DFT results

According to r2SCAN+rVV10, Pd(O₂)F₂ (space group P1̄) has an E_above_hull of 38 meV/atom, a cohesive energy Ec of 3.27 eV per atom and a crystallographic density Dx of 4.78 g/cm^3.
According to DFT-HSE06, CdInPSe (space group R3m) has a high-frequency relative permittivity of 7.64, an index of refraction of 2.76, a Δn of 0.023, a reflectance R (hν < Eg) of 0.220 and an electronic contribution to the polarizability of 17.6 Å³ per formula unit.
According to HSE06 + spin-orbit coupling, mobile electrons in SrAg₂SnSe₂S₂ (space group C2) has a 600 K Seebeck coefficient when doped to 1e+18 carriers per cubic centimeter of -422 μV K⁻¹, a 600 K Seebeck coefficient when doped to 1e+19 carriers per cubic centimeter of -230 μV K⁻¹ and a 600 K Seebeck coefficient when doped to 1e+20 carriers per cubic centimeter of -80 μV K⁻¹.
At the HSE06 + spin-orbit coupling level, ordered GaAs₀.₈₇₅P₀.₁₂₅ (space group F4̄3m) shows a ni at 900 K of 2.7e+15 per cm³.
At the HSE06 + spin-orbit coupling level, In2Sn3S7 (space group P21/m) shows an intrinsic S at 600 K of -165 μV K⁻¹ and an intrinsic S at 900 K of -96 μV K⁻¹.
At the DFT-r2SCAN level, the tantalum iron germanide TaFeGe (space group Pnma) shows a square root of the per-axis mean-square displacement (MSD) of Ta at 0 K of 0.029 Å, a square root of the per-axis mean-square displacement (MSD) of Fe at 0 K of 0.041 Å and a square root of the per-axis mean-square displacement (MSD) of Ge at 0 K of 0.036 Å.
At the DFT-r2SCAN level, the manganese tantalum sulfide MnTa₄S₈ (space group P6₃/mmc) shows an upper limit of the phonon spectrum of 393 1/cm, an average phonon wavenumber of 244 1/cm, a Debye temperature from the first moment of the phonon density of states of 468 K, a max. phononic bandgap width of 81 1/cm, a vibrational zero-point energy of 45.3 meV/atom and a constant-volume specific heat (Cv, 298 K) of 0.275 kJ/(kg K).
According to DFT-r2SCAN, Sr₂Mn₃Sb₂O₂ (space group I4/mmm) has an average phonon wavenumber of 175 1/cm, a Debye temperature from the first moment of the phonon density of states of 335 K, a max. phononic bandgap width of 7 1/cm, a vibrational zero-point energy of 32.5 meV/atom and a constant-volume specific heat (Cv, 298 K) of 0.340 kJ/(kg K).
At the r2SCAN+rVV10 and r2SCAN level, the barium bismuth fluoride Ba₅Bi₃F (space group I4/mcm) shows a phonon frequency ω of the mode with the highest Raman intensity of 70 1/cm, a percent of the area under the Raman spectrum due to the strongest band of 37, a Raman efficiency of the strongest peak of 11000 ×10⁻⁹ per cm per sr, a total Raman scattering efficiency of 31000 ×10⁻⁹ per cm per sr and a mean optical dielectric constant of 10.11.
At the HSE06 + spin-orbit coupling level, mobile electrons in magnesium copper zinc phosphide Mg₃Cu₂Zn₂P₄ (space group P3̄m1) shows a peak relaxation-time-normalized power factor at room temperature of 11 ×10¹⁰ W/(m K² s), a peak relaxation-time-normalized power factor at 600 K of 25 ×10¹⁰ W/(m K² s) and a peak relaxation-time-normalized power factor at 900 K of 44 ×10¹⁰ W/(m K² s).
At the DFT-r2SCAN level, intermetallic SrAg₂Sn₂ (space group I4/mmm) shows a pressure derivative of the highest mode frequency of 6.4 cm-1/GPa, a mode Grüneisen parameter γ of the highest optical phonon of 2.11, a lowest Grüneisen parameter among modes from 50 cm-1 upward of 1.8 and a K0 of 56 GPa.
At the DFT-r2SCAN level, the zirconium rhodium phosphide ZrRhP (space group Pnma) shows a directionally averaged linear thermal expansion coefficient αL at 1000 K of 9.4 ppm/°C and a directionally averaged linear thermal expansion coefficient αL at 1300 K of 9.5 ppm/°C.
According to r2SCAN+U, the aluminum tungsten oxide AlWO₄ (space group Cmmm) has an average on-site harmonic force constant for aluminum of 271 N/m, an average on-site harmonic force constant for tungsten of 535 N/m and an average on-site harmonic force constant for oxygen of 272 N/m.
At the DFT-r2SCAN level, BaB₂S₄ (space group P2₁/c) (absolute temperature 600 K) shows a median phonon group velocity (heat-carrying modes, κ_max direction) of 1.8 km/s and a median phonon scattering time for heat-carrying modes in the direction of best heat conduction of 5.8 ps.
According to r2SCAN+U, the lanthanum iron oxide La₂FeO₅ (space group Pnma) (remark: has imaginary modes; may be too low, without LO-TO splitting) has an upper limit of the phonon spectrum of 717 1/cm.
According to r2SCAN+U, the scandium vanadium molybdenum oxide Sc₂VMoO₆ (space group R3) (absolute temperature 600 K) has a lattice thermal conductivity along the a axis within a single 100 nm grain of 4.8 W/(m·K), a grain-interior phonon thermal conductivity parallel to b at 100 nm grain size of 4.8 W/(m·K) and a lattice contribution to the thermal conductivity along c within one grain of size 100 nm of 4.7 W/(m·K).